| Crystal | Symmetry | Theory | Calculated band gap [eV] |
|---|---|---|---|
| Ge2Ni3PtSi2 | Amm2, No. 38 | HSE06 | 0.00 |